Simulation summary

4H-SiC in P63mc, Mg on Si's site next to interstitial H, 4H polytype, charge 0, spin 1/2, on the quasi-cubic site of Si, about C1 symmetry, nucleus: C with 4 Si at 1.88 to 1.90 Å, 2.84 Å from the atom with the most spin | HSE06 | isotropic ¹³C hyperfine coupling a 12.3 MHz | axial ¹³C hyperfine coupling b (A∥ = a + 2b) 10.5 MHz | net spin on the atom (in its Voronoi cell) 0.091 electrons | net s spin on the atom (in its PAW sphere) 0.004 electrons | net p spin on the atom (in its PAW sphere) 0.057 electrons